PBEsol ΔSCF on r2SCAN+rVV10 geometries run on gaseous tris(cyclopentadienyl)scandium (ScCp3), Sc atom (bonded to 15 C), isolated molecule (remark: its lab check passed, but lacked some of these elements; its calibration, in a metal, may not carry over; less sure for a transition metal in a compound) finished: core-level Sc 2p3/2 binding energy (from the vacuum level, calibrated to one measured line) = 405.62 eV